Simulation summary

With r²SCAN, we obtain for AsAu$_3$S$_3$ [R3c] a Raman shift of the strongest line of 64 cm⁻¹, a percentage of the total Raman spectral area in the strongest line of 23, a Raman scattering efficiency of the most intense mode of 4300 ×10⁻⁹ per cm per sr, a total Raman scattering efficiency of 19000 ×10⁻⁹ per cm per sr and a ⟨ε$_∞$⟩ of 8.58.
Calculations on BiCa$_2$InO$_6$ [R$\bar{3}$] with r²SCAN yield a 1D u$_{rms}$(Ca) at 0 K of 0.052 Å, a 1D u$_{rms}$(Bi) at 0 K of 0.027 Å, a 1D u$_{rms}$(In) at 0 K of 0.032 Å and a 1D u$_{rms}$(O) at 0 K of 0.062 Å.
With r²SCAN+U, we obtain for Co2Si(P2O7)2 [C2/c] (at 600 K) a frequency ω at which the normalized cumulative κ$_L$ reaches 50% of 61 cm⁻¹ and a frequency ω at which the normalized cumulative κ$_L$ reaches 90% of 515 cm⁻¹.
Calculations on AsCdGaS [R3m] (at 600 K) with r²SCAN yield a phononic part of the thermal conductivity for heat flow along the crystallographic a axis of 6.3 W/(m·K), a LTC along the b-axis of 6.3 W/(m·K) and a κ$_L$,c of 5.2 W/(m·K).
Calculations on Se$_4$Tl$_3$V [I$\bar{4}$3m] with r²SCAN+rVV10 yield a calculated smallest direct gap of 1.76 eV and a bandgap calculated with spin–orbit coupling (SOC) of 1.74 eV.
With r²SCAN, we obtain for InO$_6$SbZn$_2$ [R3] (at 300 K) a κ$_L$ along a in a single 100 nm grain of 3.5 W/(m·K), a grain-interior phonon thermal conductivity parallel to b at 100 nm grain size of 3.5 W/(m·K) and a single-grain lattice thermal conductivity κ$_l$ (c axis, 100 nm grain) of 3.5 W/(m·K).
With r²SCAN with spin–orbit coupling, we obtain for Ba$_6$SeTe$_5$ [C2/m] an undoped Seebeck coefficient α at 900 K (scattering rate ∝ DOS) of -469 μV/K.
Calculations on Sr2CoInO5 [Cmc21] with r²SCAN+U yield a F$_{vib}$ including zero-point energy at 50 K of 53 meV atom⁻¹, a F$_{vib}$ including zero-point energy at 100 K of 51 meV atom⁻¹, a F$_{vib}$ including zero-point energy at 200 K of 39 meV atom⁻¹, a F$_{vib}$ including zero-point energy at 298 K of 19 meV atom⁻¹, a F$_{vib}$ including zero-point energy at 600 K of -81 meV atom⁻¹ and a F$_{vib}$ including zero-point energy at 1000 K of -272 meV atom⁻¹.
With r²SCAN, we obtain for In$_2$O$_7$Pt$_2$ [Fd$\bar{3}$m] an avg. on-site spring constant k of Pt of 730 N/m, an avg. on-site spring constant k of In of 193 N/m and an avg. on-site spring constant k of O of 266 N/m.
Calculations on PtSe$_4$Sn [C2/m] with r²SCAN+rVV10 yield a 1D u$_{rms}$(Pt) at 0 K of 0.029 Å, a 1D u$_{rms}$(Sn) at 0 K of 0.037 Å and a 1D u$_{rms}$(Se) at 0 K of 0.040 Å.
Calculations on holes in Mg3N2 [Ia-3] with HSE06 with spin–orbit coupling yield a thermopower at 600 K for a doping level of 1e+18 cm⁻³ of 838 μV/K, a thermopower at 600 K for a doping level of 1e+19 cm⁻³ of 640 μV/K, a thermopower at 600 K for a doping level of 1e+20 cm⁻³ of 442 μV/K and a thermopower at 600 K for a doping level of 1e+21 cm⁻³ of 244 μV/K.
Calculations on Na3As-type sodium antimonide with r²SCAN+rVV10 and r²SCAN yield a centre of the most intense infrared absorption band of 109 cm⁻¹, an infrared intensity I$_{IR}$ of the strongest IR-active phonon of 266 km/mol, a total IR intensity of 542 km/mol and a highest LO frequency of the IR-active modes of 209 cm⁻¹.
With r²SCAN with spin–orbit coupling, we obtain for negative charge carriers (e⁻) in Ag$_2$O$_6$TeZr [R$\bar{3}$] a thermopower at 600 K for a doping level of 1e+18 cm⁻³ of -528 μV/K, a thermopower at 600 K for a doping level of 1e+19 cm⁻³ of -338 μV/K, a thermopower at 600 K for a doping level of 1e+20 cm⁻³ of -190 μV/K and a thermopower at 600 K for a doping level of 1e+21 cm⁻³ of -75 μV/K.
Calculations on Bi$_2$LaLi$_3$ [P$\bar{3}$m1] with r²SCAN yield a centre of the most intense infrared absorption band of 178 cm⁻¹, an infrared intensity I$_{IR}$ of the strongest IR-active phonon of 1039 km/mol, a total IR intensity of 2394 km/mol and a highest LO frequency of the IR-active modes of 349 cm⁻¹.
Calculations on NaTaN2 [R-3m] with r²SCAN yield an energy above the convex hull of 0.0 meV atom⁻¹, a cohesive energy of 5.77 eV per atom, a mass density of 8.10 g/cc and a formation enthalpy with spin-orbit coupling of -1.113 eV per atom.
With r²SCAN, we obtain for the XPS O 1s signal of cubic barium zirconate (reference: IrO2, in space group 136) a core-electron binding energy (CEBE) measured from the VB top of 527.58 eV, a binding energy shift ΔE$_B$ of -2.42 eV, a core-level shift in the initial-state approximation of -3.86 eV and a final-state screening contribution to the chemical shift of 1.44 eV.
Calculations on GaCrWO6 [P42nm] (at 300 K) with r²SCAN+U yield a κ$_L$ along a in a single 100 nm grain of 7.0 W/(m·K), a grain-interior phonon thermal conductivity parallel to b at 100 nm grain size of 7.0 W/(m·K) and a single-grain lattice thermal conductivity κ$_l$ (c axis, 100 nm grain) of 5.3 W/(m·K).
Calculations on O$_{14}$P$_4$Rh$_2$Sr [P$\bar{1}$] with r²SCAN with spin–orbit coupling yield an intrinsic carrier concentration at 900 K of 8.9e+15 cm^-3.
Calculations on negative charge carriers (e⁻) in BaBi$_2$O$_6$ [P$\bar{3}$1m] with HSE06 with spin–orbit coupling yield a thermopower at 600 K for a doping level of 1e+18 cm⁻³ of -487 μV/K, a thermopower at 600 K for a doping level of 1e+19 cm⁻³ of -292 μV/K and a thermopower at 600 K for a doping level of 1e+20 cm⁻³ of -122 μV/K.
With HSE06 with spin–orbit coupling, we obtain for electrons in Ca2ZnO3 [Immm] a largest ratio of power factor to scattering time at room temperature of 2.5 ×10¹⁰ W/(m K² s), a largest ratio of power factor to scattering time at 600 K of 6.9 ×10¹⁰ W/(m K² s) and a largest ratio of power factor to scattering time at 900 K of 12 ×10¹⁰ W/(m K² s).
Calculations on mobile holes (h⁺) in Mg$_3$O$_6$W [R$\bar{3}$] with HSE06 with spin–orbit coupling (remark: The holes are so heavy that they may hop rather than move in bands, which the calculation assumes) yield a thermopower at room temperature for a doping level of 1e+18 cm⁻³ of 784 μV/K, a thermopower at room temperature for a doping level of 1e+19 cm⁻³ of 585 μV/K, a thermopower at room temperature for a doping level of 1e+20 cm⁻³ of 386 μV/K and a thermopower at room temperature for a doping level of 1e+21 cm⁻³ of 181 μV/K.
Calculations on mobile holes (h⁺) in Au$_2$BaS$_4$Sn [C222$_1$] with HSE06 with spin–orbit coupling yield a thermopower at room temperature for a doping level of 1e+18 cm⁻³ of 408 μV/K, a thermopower at room temperature for a doping level of 1e+19 cm⁻³ of 217 μV/K and a thermopower at room temperature for a doping level of 1e+20 cm⁻³ of 69 μV/K.
Calculations on Co2B [I4/mcm] with r²SCAN (remark: without LO-TO splitting) yield a top zone-centre optical mode of 527 cm⁻¹.
With r²SCAN+U, we obtain for CoBO3 [R-3c] an ε(0) of 8.
With HSE, we obtain for Cu$_2$MgS$_2$Se$_2$Si [Fmm2] a high-frequency dielectric constant ε$_∞$ of 5.93, a real part of the refractive index of 2.44, a birefringence Δn of 0.105, a normal-incidence reflectivity from ε$_∞$ of 0.175 and a high-frequency polarizability α$_∞$ of 23.9 Å³ per formula unit.
Calculations on holes in CaIrIn4 [Pmma] with r²SCAN with spin–orbit coupling (remark: The undoped crystal's own electrons and holes change the coefficient by 10 μV/K or more up to 10²¹ per cm³ at 300 K, up to 10²¹ at 600 K and up to 10²¹ at 900 K, and the second set's often at heavier doping and lower temperature too. Those values, of which some even have their sign reversed, hang on the overlap, and on giving electrons and holes the same relaxation time. HSE06 gives these bands no gap) yield a largest ratio of power factor to scattering time at room temperature of 0.0028 ×10¹⁰ W/(m K² s), a largest ratio of power factor to scattering time at 600 K of 0.056 ×10¹⁰ W/(m K² s) and a largest ratio of power factor to scattering time at 900 K of 0.17 ×10¹⁰ W/(m K² s).
With r²SCAN, we obtain for Sc2Se3 [C2/c] a 1D u$_{rms}$(Sc) at 0 K of 0.048 Å and a 1D u$_{rms}$(Se) at 0 K of 0.043 Å.
With r²SCAN, we obtain for L10 PtV (at 600 K) a median velocity of phonons carrying heat along the best-conducting direction of 2.2 km s⁻¹ and a median phonon scattering time for heat-carrying modes in the direction of best heat conduction of 4.9 ps.
Calculations on Mo$_2$Se$_6$W [P$\bar{6}$m2] with r²SCAN and r²SCAN+rVV10 yield a highest LO frequency of the IR-active modes of 355 cm⁻¹.
Calculations on AgF$_6$IrNi [P$\bar{3}$1c] with r²SCAN+U and HSE06 yield a centre of the most intense infrared absorption band of 468 cm⁻¹, an infrared intensity I$_{IR}$ of the strongest IR-active phonon of 646 km/mol, a total IR intensity of 1619 km/mol and a highest LO frequency of the IR-active modes of 538 cm⁻¹.
With r²SCAN, we obtain for potassium hexafluororhenate(IV) [P$\bar{3}$m1] a F$_{vib}$ including zero-point energy at 50 K of 44 meV atom⁻¹, a F$_{vib}$ including zero-point energy at 100 K of 40 meV atom⁻¹, a F$_{vib}$ including zero-point energy at 200 K of 22 meV atom⁻¹, a F$_{vib}$ including zero-point energy at 298 K of -5 meV atom⁻¹, a F$_{vib}$ including zero-point energy at 600 K of -128 meV atom⁻¹ and a F$_{vib}$ including zero-point energy at 1000 K of -348 meV atom⁻¹.
With r²SCAN+U, we obtain for La$_2$MnO$_6$ [C2/c] a r.m.s. amplitude of vibration of oxygen parallel to the a axis at 298 K of 0.111 Å, an rms displacement of O along the b axis at 298 K of 0.109 Å and an rms displacement of O along c at 298 K of 0.099 Å.